Computed values

r²SCAN run on Mn(SeO3)2 in Pa-3 finished: total magnetic moment per atom = 0.00 μB/atom
HSE06 run on Hg3STe2 in C2 finished: theoretical minimum direct band gap = 1.29 eV
r²SCAN+rVV10 run on Mn2FeSbO6 in R3 finished: formation energy from the elements = -1.84 eV/atom
r²SCAN run on FeK2S4V in P4222 finished: highest magnetic moment on any atom = 3.07 μ_B, magnetization = 0.00 T, energetic preference for ferromagnetism over the lowest-lying alternative ordering = -1.1 meV per magnetic atom
PBE run on CaKSb in P4/nmm finished: mean atomic volume = 39.6 Å3/atom
G0W0@r²SCAN (with r²SCAN's spin-orbit coupling added) run on BiClO2Sr in Cmcm finished: minimum vertical band gap from one-shot GW with spin-orbit coupling = 5.02 eV, theoretical energy of the minimum direct gap above Eg in G₀W₀ with SO coupling = 0.06 eV
r²SCAN run on Cs2F5GeI in P-6 finished: crystallographic density Dx = 3.72 g/cc, E_hull (compound itself excluded from the hull) = 72 meV/atom, cohesive energy per atom = 3.81 eV/atom
r²SCAN+rVV10 run on CoIK2O6 in I4/mmm finished: mean atomic volume = 12.1 Å3/atom
r²SCAN+rVV10 run on Ag2Se2Zn in P21 finished: formation energy from the elements = -0.35 eV/atom
G0W0@r²SCAN run on B6Ba2CaO12 in R-3m finished: theoretical direct–fundamental quasiparticle gap difference (G₀W₀, electron–hole interaction neglected) = 0.11 eV
r²SCANh run on LiLuO8W2 in P2/c finished: theoretical minimum direct band gap = 4.91 eV, theoretical band-gap energy (incl. SOC) = 4.78 eV, crystallographic density Dx = 8.34 g/cc, E_hull (compound itself excluded from the hull) = -25 meV/atom
r²SCAN run on AlRe2W in Fm-3m finished: mean atomic volume = 14.8 Å3/atom